formula & symmetry & system & theory & remark & result \\
\hline
Ti2WPd & P4/mmm & - & r2SCAN meta-GGA & - & colour CIELAB (L*) 85; colour CIELAB (a*) -3; colour CIELAB (b*) 6; colour CIELAB (C*) 7 \\
monoclinic CaLaCrTaO$_{6}$ & Pc & - & HSE06 hybrid DFT & - & computed band gap 2.92 eV \\
CaScIn & P63/mmc & - & r2SCAN meta-GGA & - & nearest neighbours (Sc–In) 2.99 Å; nearest neighbours (Ca–Ca) 3.42 Å \\
BiSc6S3 & P21/m & - & r2SCAN meta-GGA & - & field gradient Vzz (Bi) 32.8 ×10²¹ V/m²; field gradient's asymmetry (Bi) 0.66; quadrupole coupling size (Bi) 334 MHz; highest NQR line (Bi) 53.7 MHz \\
orthorhombic Cs$_{2}$PdSb$_{2}$ & Cmcm & - & r2SCAN+rVV10 & - & elastic constant (C11) 26.6 GPa; elastic constant (C12) 13.6 GPa; elastic constant (C13) 7.4 GPa; elastic constant (C22) 28.3 GPa; elastic constant (C23) 19.4 GPa; elastic constant (C33) 38.4 GPa \\
triclinic La$_{3}$RuPd & P-1 & ruthenium-99 Mössbauer spectra & r2SCAN meta-GGA & - & isomer shift against Ru metal (Ru) 0.18 mm/s; quadrupole coupling (Ru) -1.46 mm/s; field gradient Vzz (Ru) -18.9 ×10²¹ V/m²; field gradient's asymmetry (Ru) 0.25 \\
tetragonal Zr$_{8}$Mn & I4/mmm & - & r2SCAN meta-GGA & - & log moment slope with log volume 0.78; hydrostatic bulk modulus 86.7 GPa \\
tetragonal Pr$_{4}$Si$_{2}$O$_{7}$Se$_{3}$ & I4$_{1}$/amd & - & r2SCAN meta-GGA & - & field gradient Vzz (Si) -2.74 ×10²¹ V/m²; field gradient's asymmetry (Si) 0.92 \\
CaAgGa & C2/m & - & r2SCAN meta-GGA & - & plasma frequency 3.98 eV; rms Fermi velocity 5.91 ×10⁵ m/s; resistivity times mean free path 21.2 ×10⁻¹⁶ Ω m²; lowest plasma frequency 3.02 eV; highest plasma frequency 4.43 eV; resistivity times mean free path along best axis 17.6 ×10⁻¹⁶ Ω m² \\
U3PuN4 & Cmmm & - & r2SCAN meta-GGA & - & energy of formation -1.53 eV/atom \\
orthorhombic TaCo$_{5}$ & Cmmm & - & r2SCAN meta-GGA & - & states at Fermi level with spin-orbit coupling 0.59 per eV per atom; cohesive energy with spin-orbit coupling 5.12 eV/atom \\
Ta4AuC3 & P63/mmc & - & r2SCAN meta-GGA & metallic, and in good metals electrons carry most of the heat & bulk over shear modulus 2.23; longitudinal sound speed 5.31 km/s; transverse sound speed 2.81 km/s; mean sound speed 3.14 km/s; Debye temperature 399 K; minimum lattice thermal conductivity 1.1 W/(m K) \\
orthorhombic PdCuAuGa & Pmmm & - & r2SCAN meta-GGA & - & elastic constant (C11) 175 GPa; elastic constant (C12) 161 GPa; elastic constant (C13) 141 GPa; elastic constant (C22) 196 GPa; elastic constant (C23) 125 GPa; elastic constant (C33) 195 GPa \\
triclinic In(IO$_{3}$)$_{2}$(OH)·H$_{2}$O & P-1 & - & r2SCAN+rVV10 & - & bulk over shear modulus 1.56; longitudinal sound speed 3.53 km/s; transverse sound speed 2.08 km/s; mean sound speed 2.30 km/s; Debye temperature 296 K; minimum lattice thermal conductivity 0.80 W/(m K) \\
hexagonal SrY$_{3}$Ru & P6$_{3}$/mmc & - & r2SCAN meta-GGA & - & nearest neighbours (Y–Ru) 2.73 Å; nearest neighbours (Sr–Y) 3.86 Å \\
cubic Li$_{13}$In$_{3}$ & Fd-3m & - & r2SCAN meta-GGA & - & elastic constant (C11) 36.5 GPa; elastic constant (C12) 16.0 GPa; elastic constant (C44) 27.7 GPa \\
rhombohedral Sc$_{4}$Rh$_{2}$PtZn & R-3m & - & r2SCAN meta-GGA & - & plasma frequency 4.72 eV; rms Fermi velocity 5.84 ×10⁵ m/s; resistivity times mean free path 13.4 ×10⁻¹⁶ Ω m²; lowest plasma frequency 4.63 eV; highest plasma frequency 4.76 eV; resistivity times mean free path along best axis 13.3 ×10⁻¹⁶ Ω m² \\
filled skutterudite UPt$_{4}$Ge$_{12}$ & - & - & r2SCAN meta-GGA & - & states at the Fermi level 0.51 per eV per atom \\
rhombohedral SrIrCu$_{2}$ & R-3m & - & r2SCAN meta-GGA & - & interband ε2 (0.5 eV) 15; interband ε2 (0.75 eV) 16; interband ε2 (1 eV) 27; interband ε2 (1.25 eV) 23; interband ε2 (1.5 eV) 19; interband ε2 (2 eV) 16 \\
Pb2BiVO6 & P21/c & - & r2SCAN+rVV10 & - & electrons per atom (filled shells, Pb 6s) 1.8; band centre from the valence band top (filled shells, Pb 6s) -5.53 eV; electrons per atom (filled shells, Pb 6p) 1.0; band centre from the valence band top (filled shells, Pb 6p) -3.15 eV; electrons per atom (filled shells, Bi 6s) 1.7; band centre from the valence band top (filled shells, Bi 6s) -8.21 eV \\
monoclinic KIrCl$_{6}$ & C2/c & - & r2SCAN+rVV10 shifted to the HSE06 gap & - & refractive index at 589 nm (nearly perpendicular to the bc plane) 1.68; refractive index at 589 nm (along b) 1.88; refractive index at 589 nm (at 5° from c) 2.55 \\
trigonal Ti$_{3}$TaGa$_{2}$C$_{2}$ & P3m1 & - & r2SCAN meta-GGA & - & electrons per atom (filled shells, Ti 3d) 2.8; band centre from the Fermi level (filled shells, Ti 3d) -2.35 eV; electrons per atom (filled shells, Ta 5d) 3.9; band centre from the Fermi level (filled shells, Ta 5d) -3.19 eV; electrons per atom (filled shells, Ga 4s) 1.2; band centre from the Fermi level (filled shells, Ga 4s) -6.01 eV \\
monoclinic InSeS & P2$_{1}$/c & - & r2SCAN+rVV10 & - & electron mass (at 8° from the normal to the ab plane) 0.31 m_e; electron mass (at 8° from a) 0.52 m_e; electron mass (along b) 1.6 m_e \\
orthorhombic Eu$_{2}$Si & Pnma & - & r2SCAN meta-GGA & - & reflectance (450 nm) 45 %; reflectance (550 nm) 46 %; reflectance (633 nm) 44 %; reflectance (650 nm) 43 % \\